gaseous W(vinyl)Cl5 (name: pentachloro(vinyl)tungsten) was studied in ωB97X-D3(BJ), where its widest angle at tungsten between two W–Cl bonds equals 176 deg.
gaseous W(CF3)Cl5⁻ (doublet, anion of: pentachloro(trifluoromethyl)tungsten) was studied in ωB97X-D3(BJ), where its widest angle at tungsten between two W–Cl bonds equals 177 deg.
gaseous WCl5(C2H4)⁻ (triplet, anion of: pentachloro(ethylene)tungsten) was studied in ωB97X-D3(BJ), where its widest angle at tungsten between two W–Cl bonds equals 178 deg.